Computed values

Within GGA-PBEsol, an Al_Pt center in Fe4Co2PtNi (space group P4/mmm) (1 of 4 replaced) is found to have a density of states within about 0.4 eV of the Fermi level of 1.119 states/eV per atom, a spin polarisation near the Fermi level of -23.14 %, a net spin moment of the cell of 55.45 μB and a largest spin moment on one atom of 2.591 μB.

Within HISS, Fr2PtH2 (100) (space group I4/mmm) (slab thickness = 8.8 Å) is found to have an electron affinity of 1.32 eV.

Hf substituting for Ir in fcc Ir (space group Fm-3m) (1 in 27) was studied in r²SCAN, where its density of states within about 0.4 eV of the Fermi level equals 0.856 states/eV per atom.

MgGa3 (space group I4/mmm) was studied in HSE, where its density of states within about 0.4 eV of the Fermi level equals 0.312 states/eV per atom.